DFT results

acetylacetonate adsorbed on Ru(0001), 1.59 nm² cell, acac: acetylacetonate
functional: rev-vdW-DF2
work function Φ at 0.6 nm⁻²: 4.77 eV
adsorbate Bader charge, averaged over the adlayer, at 0.6 adsorbates/nm²: -1.04 e
work function Φ at 1.3 nm⁻²: 4.42 eV
adsorbate Bader charge, averaged over the adlayer, at 1.3 adsorbates/nm²: -1.06 e
work function Φ at 1.9 nm⁻²: 4.08 eV
adsorbate Bader charge, averaged over the adlayer, at 1.9 adsorbates/nm²: -1.10 e

initially clean Ni(110) after adsorption of 5.9 H atoms per nm², surface unit cell of 0.68 nm²
functional: RPBE//r2SCAN+rVV10
remark: its electronic state is in doubt; r2SCAN+rVV10 missed its lab check on level shifts
φ: 4.38 eV
Δφ vs. the unmodified surface: 0.07 eV

niobium arsenide NbAs [#109], freestanding NW (wire axis ∥ [110], D = 0.96 nm), 20-atom Nb10As10 repeat unit
functional: RPBE on rescaled r2SCAN geometries
remark: this method missed its lab check on elements' work functions; partly reconstructed from the ideal cut
electron work function: 4.06 eV

Br adatom overlayer on Al/Sc-terminated Al3Sc(111), 1.16 nm² surface supercell
functional: rev-vdW-DF2
work function Φ at 0.9 nm⁻²: 4.50 eV
adsorbate Bader charge, averaged over the adlayer, at 0.9 adsorbates/nm²: -0.73 e
work function Φ at 1.7 nm⁻²: 4.54 eV
adsorbate Bader charge, averaged over the adlayer, at 1.7 adsorbates/nm²: -0.74 e
work function Φ at 3.4 nm⁻²: 4.73 eV
adsorbate Bader charge, averaged over the adlayer, at 3.4 adsorbates/nm²: -0.73 e

one Rh adatom on free-standing graphene with a V2(H)4 divacancy, i.e. one H bonded to each of the 4 rim atoms, adsorption site, 74-atom periodic sheet
functional: r2SCAN+rVV10
work function on the side with the atom: 3.94 eV

SiH3 overlayer on CsCl-structured RuSi(110) with both Ru and Si exposed, 0.97 nm² surface supercell
functional: rev-vdW-DF2
remark: the surface itself rearranges
work function Φ at 7.2 nm⁻²: 4.62 eV
adsorbate Bader charge, averaged over the adlayer, at 7.2 adsorbates/nm²: 0.13 e
work function Φ at 8.2 nm⁻²: 4.83 eV
adsorbate Bader charge, averaged over the adlayer, at 8.2 adsorbates/nm²: 0.10 e

atomic I adlayer on Si-terminated HfSi(210) (b < c < a), 1.07 nm² surface supercell
functional: rev-vdW-DF2
work function Φ at 0.9 nm⁻²: 4.90 eV
adsorbate Bader charge, averaged over the adlayer, at 0.9 adsorbates/nm²: -0.52 e
work function Φ at 1.9 nm⁻²: 5.19 eV
adsorbate Bader charge, averaged over the adlayer, at 1.9 adsorbates/nm²: -0.48 e
work function Φ at 2.8 nm⁻²: 4.74 eV
adsorbate Bader charge, averaged over the adlayer, at 2.8 adsorbates/nm²: -0.50 e

titanium silicide TiSi [#62], free-standing (100) nanofilm (thickness 1.3 nm), 16 atomic layers, Ti termination top and bottom, bulk-truncated d12(Ti–Si) = 0.86 Å
functional: RPBE on rescaled r2SCAN geometries
remark: this method missed its lab check on elements' work functions
electron work function: 2.81 eV

Cu(111) (clean surface), full inhibitor layer of acetone (bound by acetone → C3H5O* + ½ H2), in-plane cell area 1.48 nm², areal density of 4.7 molecules/nm²
functional: r2SCAN+rVV10
remark: the full layer is unfavourable at 200 °C and 100 Pa
E_vac − EF: 3.16 eV

single Ti atom on unsupported graphene with a six-carbon pore, one hexagon in size, whose 6 pore-edge atoms are substituted by O, adsorption site, 66-atom periodic sheet
functional: r2SCAN+rVV10
work function on the side with the atom: 3.24 eV

pseudomorphic V on Fe(110), 2 monolayers
functional: r2SCAN+rVV10
E_vac − EF: 5.28 eV
shortest bond from the contact layer to a substrate Fe atom: 2.51 Å
Bader charge per atom in the first layer: 0.33 e
absolute Hirshfeld spin moment per atom of the top layer: 0.07 μB
d-band centre of the outermost atomic layer, referenced to the Fermi energy: 0.83 eV

CN-covered Al/Ni-terminated NiAl(110), 0.94 nm² surface supercell
functional: rev-vdW-DF2
work function Φ at 6.4 nm⁻²: 5.68 eV
adsorbate Bader charge, averaged over the adlayer, at 6.4 adsorbates/nm²: -1.07 e
work function Φ at 8.5 nm⁻²: 7.04 eV
adsorbate Bader charge, averaged over the adlayer, at 8.5 adsorbates/nm²: -0.98 e
work function Φ at 9.6 nm⁻²: 7.72 eV
adsorbate Bader charge, averaged over the adlayer, at 9.6 adsorbates/nm²: -0.92 e

Pd grown pseudomorphically on Ag(100), 1 ML film
functional: r2SCAN+rVV10
E_vac − EF: 5.06 eV
shortest bond from the contact layer to a substrate Ag atom: 2.78 Å
Bader charge per atom in the first layer: -0.12 e
absolute Hirshfeld spin moment per atom of the top layer: 0.00 μB
d-band centre of the outermost atomic layer, referenced to the Fermi energy: -1.40 eV

CuAl2 intermetallic [#140], freestanding NW (wire axis ∥ [001], D = 0.48 nm), 6-atom Al4Cu2 repeat unit
functional: PBEsol on rescaled r2SCAN geometries
remark: this method missed its lab check on elements' work functions; counted from a Fermi level inside its gap
electron work function: 4.17 eV

O adatom overlayer on Ir(211), 1.09 nm² surface supercell
functional: rev-vdW-DF2
remark: the surface itself rearranges
work function Φ at 18.3 nm⁻²: 7.20 eV
adsorbate Bader charge, averaged over the adlayer, at 18.3 adsorbates/nm²: -0.70 e

initially clean Al(110) after adsorption of 13.3 F atoms per nm², surface unit cell of 0.90 nm²
functional: rev-vdW-DF2//r2SCAN+rVV10
remark: a rebuilt layer, which a real surface needn't reach; r2SCAN+rVV10 missed its lab check on level shifts
φ: 5.08 eV
Δφ vs. the unmodified surface: 0.82 eV

tantalum arsenide TaAs [#109], freestanding NW (wire axis ∥ [110], D = 0.6 nm), 8-atom Ta4As4 repeat unit
functional: r²SCAN
remark: this method missed its lab check on elements' work functions; partly reconstructed from the ideal cut
electron work function: 4.39 eV

Fe grown pseudomorphically on Ir(110), 3 atomic layers
functional: r2SCAN+rVV10
E_vac − EF: 4.05 eV
shortest bond from the contact layer to a substrate Ir atom: 2.57 Å
Bader charge per atom in the first layer: 0.42 e
absolute Hirshfeld spin moment per atom of the top layer: 3.21 μB
d-band centre of the outermost atomic layer, referenced to the Fermi energy: -1.35 eV

N(CH3)2-covered Si-terminated Mo5Si3(110), 1.01 nm² surface supercell
functional: rev-vdW-DF2
work function Φ at 1.0 nm⁻²: 4.40 eV
adsorbate Bader charge, averaged over the adlayer, at 1.0 adsorbates/nm²: -0.43 e
work function Φ at 2.0 nm⁻²: 4.01 eV
adsorbate Bader charge, averaged over the adlayer, at 2.0 adsorbates/nm²: -0.45 e
work function Φ at 3.0 nm⁻²: 3.73 eV
adsorbate Bader charge, averaged over the adlayer, at 3.0 adsorbates/nm²: -0.64 e

Rh [#225], free-standing (100) nanofilm (thickness 1.71 nm), number of atomic layers N = 9
functional: RPBE on rescaled r2SCAN geometries
remark: this method missed its lab check on elements' work functions
electron work function: 4.88 eV

Cl adatom overlayer on Al/Ir-terminated IrAl(110), 1.02 nm² surface supercell
functional: rev-vdW-DF2
work function Φ at 8.8 nm⁻²: 6.16 eV
adsorbate Bader charge, averaged over the adlayer, at 8.8 adsorbates/nm²: -0.61 e
work function Φ at 11.7 nm⁻²: 5.79 eV
adsorbate Bader charge, averaged over the adlayer, at 11.7 adsorbates/nm²: -0.55 e

RhAl intermetallic [#221], free-standing (110) nanofilm (thickness 1.05 nm), thickness: 5 atomic layers, adsorbate: N (ordered, top side only), coverage: 8 atoms/nm²
functional: r²SCAN
remark: this method missed its lab check on elements' work functions; magnetic here, unlike the bulk, perhaps spuriously; the adsorbed layer is unstable against desorbing as molecules
(Φ_top + Φ_bottom)/2: 5.47 eV

H/TiN(100) with 8.4 H atoms nm⁻² adsorbed on the originally clean surface, surface unit cell of 0.71 nm²
functional: rev-vdW-DF2//r2SCAN+rVV10
remark: a rebuilt layer, which a real surface needn't reach
φ: 3.67 eV
Δφ vs. the unmodified surface: 0.48 eV

an adlayer of CH3C on Ni/Si-terminated NiSi(010) (axes b < a < c), 1.16 nm² cell
functional: rev-vdW-DF2
remark: the surface itself rearranges; at best metastable in rev-vdW-DF2
work function Φ at 9.5 nm⁻²: 3.74 eV
adsorbate Bader charge, averaged over the adlayer, at 9.5 adsorbates/nm²: -1.26 e

bare W(110), inhibitor layer of chlorotrimethylsilane (bound by SiMe3Cl → SiC3H9* + Cl*), 1.48 nm² cell, 0.7 molecules per nm²
functional: r2SCAN+rVV10
remark: its electronic state is in doubt
E_vac − EF: 4.24 eV

rearranged form of bare C54-TiSi2(001), after adsorbing 3.8 Cl per nm², surface unit cell of 1.57 nm²
functional: RPBE//r2SCAN+rVV10
remark: a rebuilt layer, which a real surface needn't reach
φ: 5.31 eV
Δφ vs. the unmodified surface: 1.01 eV

one Ca atom on free-standing graphene with a 21.8° tilt boundary of pentagons and heptagons, where it lands, in a periodic sheet of 96 atoms
functional: r2SCAN+rVV10
work function on the side with the atom: 3.20 eV

tungsten silicide WSi2 [#139], freestanding NW (wire axis ∥ [001], D = 0.44 nm), 9-atom W3Si6 repeat unit
functional: RPBE on rescaled r2SCAN geometries
remark: this method missed its lab check on elements' work functions; partly reconstructed from the ideal cut
electron work function: 4.14 eV

single indium adatom on suspended monolayer TaS2 (1H polytype) without defects, adsorption site, 48-atom periodic sheet
functional: rev-vdW-DF2
work function on the side with the atom: 5.40 eV

an adlayer of atomic Br on Al-terminated Al3Ti(110), 1.4 nm² cell
functional: rev-vdW-DF2
remark: lies above a mixture of thinner and denser layers in rev-vdW-DF2
work function Φ at 5.7 nm⁻²: 5.16 eV
adsorbate Bader charge, averaged over the adlayer, at 5.7 adsorbates/nm²: -0.76 e

Mo(110) (clean surface), inhibitor layer of benzenethiol (bound by PhSH → C6H5* + S* + ½ H2), in-plane cell area 1.54 nm², areal density of 0.7 molecules/nm²
functional: r2SCAN+rVV10
remark: the first product reacted further; this form may be reached only by further steps
E_vac − EF: 4.30 eV

adlayer of CH3O on Si-terminated PtSi(011) (axes b < a < c), 1.58 nm² surface supercell
functional: rev-vdW-DF2
work function Φ at 0.6 nm⁻²: 4.88 eV
adsorbate Bader charge, averaged over the adlayer, at 0.6 adsorbates/nm²: -0.78 e
work function Φ at 2.5 nm⁻²: 4.45 eV
adsorbate Bader charge, averaged over the adlayer, at 2.5 adsorbates/nm²: -0.79 e
work function Φ at 3.8 nm⁻²: 4.22 eV
adsorbate Bader charge, averaged over the adlayer, at 3.8 adsorbates/nm²: -0.79 e